Calculations on the cubic antiperovskite BiSr3N (210) surface (terminated by a half-occupied layer of SrBi, with Sr2N beneath, from the bulk band edges) with r²SCAN+rVV10 yield an ionisation energy of 2.7 eV.